Computed values

We ran SevenNet-l3i5 (machine-learned potential) on kesterite-type SnNiCu2S4 (-1.5% biaxial strain in the (001) plane) and found that its energy relative to the unstrained cell is 1.406 meV/atom and its mean in-plane stress, positive in tension is -0.780 GPa.
When SnSiGe2 (space group R3m) (-3% biaxial strain in the (0001) plane, other dimensions held) is calculated with PET-MAD-S 1.6 (machine-learned potential), the energy relative to the unstrained cell is 22.11 meV/atom and the mean in-plane stress, positive in tension is -5.077 GPa.
When Ga7Te10 (space group R32) (+2.4% uniaxial strain along [1-100]) is calculated with GGA-PBEsol, the energy relative to the unstrained cell is 1.514 meV/atom and the uniaxial stress, positive in tension is 0.737 GPa.
We ran PET-OMat-S (machine-learned potential) on GaRbO2 (space group Fd-3m) (+1% biaxial strain in the (001) plane) and found that its energy relative to the unstrained cell is 0.570 meV/atom and its mean in-plane stress, positive in tension is 0.489 GPa.
We ran MEAM (force field) on AlN (+0.5% biaxial strain in the (0001) plane) and found that its energy relative to the unstrained cell is 0.579 meV/atom and its mean in-plane stress, positive in tension is 1.748 GPa.
We ran SevenNet-l3i5 (machine-learned potential) on ZrWTi2N4 (space group P-3m1) (+2.25% shear strain between [1-100] and [11-20]) and found that its energy relative to the unstrained cell is 1.885 meV/atom and its shear stress is 2.474 GPa.
When ordered Sn1.5Ge0.5C (space group P3m1) (-3.6% biaxial strain in the (0001) plane, other dimensions held) is calculated with GGA-PBEsol (remark: doubtful), the energy relative to the unstrained cell is 34.56 meV/atom.
We ran GGA-PBEsol on ordered Cs2Na0.5Li0.5SbCl6 (space group I4/mmm) (-2% uniaxial strain along [001]) and found that its energy relative to the unstrained cell is 2.125 meV/atom and its uniaxial stress, positive in tension is -1.164 GPa.
When Sn4PbTe5 (space group I4/mmm) (+3% uniaxial strain along [100]) is calculated with rSCAN, the energy relative to the unstrained cell is 5.072 meV/atom and the uniaxial stress, positive in tension is 1.634 GPa.
We ran PET-OMat-S (machine-learned potential) on Al2CuTa (space group I4/mmm) (+1.12% shear strain between [100] and [001]) and found that its energy relative to the unstrained cell is 0.298 meV/atom and its shear stress is 0.562 GPa.
We ran GGA-PBEsol on AuCuIn2O4 (space group C2/m) (-2.4% uniaxial strain along [100]) and found that its energy relative to the unstrained cell is 4.762 meV/atom and its uniaxial stress, positive in tension is -4.100 GPa.
We ran GGA-PBE on Cu2GaAlO4 (space group P-3m1) (+3% biaxial strain in the (0001) plane) and found that its energy relative to the unstrained cell is 16.47 meV/atom and its mean in-plane stress, positive in tension is 7.688 GPa.